Simulation summary

SrAs2SeS3 in P1 by DFT (r2SCAN) => formation energy -0.8 eV per atom
Au3 In4 Sb2 in No. 71 by DFT (r2SCAN) => formation energy -0.2 eV per atom
Si2GeSb3Te9 in Cm by MACE-MPA-0 (machine-learned potential) (remark: doubtful: it includes the strain energy of another functional's geometry) => formation energy -0.1 eV per atom
HfScMn4Al8 in P4/mmm by MS1 (remark: doubtful: it includes the strain energy of another functional's geometry) => formation energy -0.3 eV per atom
La2 Mg1 Y1 in No. 12 by MACE-MPA-0 (machine-learned potential) => formation energy 0.0 eV per atom
Cl3 F1 Rb2 V1 in No. 71 by AM05 (remark: not the ground state; doubtful: it includes the strain energy of another functional's geometry) => formation energy -2.0 eV per atom
As8 Ge1 Hg4 Si1 Sn2 in No. 38 by hybrid DFT (HSE06) (remark: doubtful: it includes the strain energy of another functional's geometry) => formation energy 0.0 eV per atom
ScPd2Ga in Fm-3m by r2SCAN-L (remark: doubtful: it includes the strain energy of another functional's geometry) => formation energy -0.8 eV per atom
Co9 Ir5 in No. 156 by PET-OMat-S (machine-learned potential) => formation energy 0.0 eV per atom
Rb3LaCl6 in C2/m by DFT (PBEsol) => formation energy -2.2 eV per atom
Ga2 Rh1 Sc3 in No. 123 by r2SCAN+D3(BJ)-ATM => formation energy -0.8 eV per atom
H1 Rh1 S2 in No. 31 by MACE-MPA-0+D3(BJ) (machine-learned potential) => formation energy -0.4 eV per atom
Hf2 Nb1 O8 Ta1 in No. 35 by hybrid DFT (HSE06) (remark: doubtful: it includes the strain energy of another functional's geometry) => formation energy -3.0 eV per atom
As2 Mn1 Sc6 in No. 189 by r2SCAN+rVV10 => formation energy -0.8 eV per atom
Mn4Ir2Co4NiPdGa4 in I-42m by DFT (r2SCAN) => formation energy -0.4 eV per atom
Co2 Ge1 Hf1 Si1 in No. 63 by SevenNet-l3i5 (machine-learned potential) => formation energy -0.6 eV per atom
Al6NAsSb4 in C2 by r2SCAN+D3(BJ)-ATM => formation energy -0.3 eV per atom
Al2 O1 Y6 in No. 225 by DFT (LDA) (remark: doubtful: it includes the strain energy of another functional's geometry) => formation energy -0.9 eV per atom
Co1 Ga1 Zr1 in No. 189 by MACE-MPA-0 (machine-learned potential) => formation energy -0.6 eV per atom
Pt1 Ru2 Sc3 in No. 123 by MACE-MPA-0 (machine-learned potential) => formation energy -0.8 eV per atom
C1 Hf1 In1 Nb1 in No. 164 by hybrid DFT (HSE06) (remark: doubtful: it includes the strain energy of another functional's geometry) => formation energy -0.7 eV per atom
Ba1 Mg1 O6 Zr2 in No. 121 by DFT (PBEsol) => formation energy -3.2 eV per atom
Ir4 Ni5 in No. 139 by hybrid DFT (HSE06) (remark: doubtful: it includes the strain energy of another functional's geometry) => formation energy 0.1 eV per atom
Cu2ZnAlGa in Fmm2 by DFT (r2SCAN) => formation energy -0.1 eV per atom